Computed values

Within SCAN+rVV10, Br2Cl4GaGeRb [C2, monoclinic] (remark: doubtful: the cell and its end members may not have kept one structure) is found to have a formation energy referenced to the P312 phases of RbGaGeBr6 and RbGaGeCl6 of -3.852 meV atom⁻¹.